Calculated properties

Crystal  Symmetry  Functional  Mixing energy relative to Mo and Ti in the Im-3m structure [meV per atom]
TiMo  Pm-3m  EAM (force field)  40.75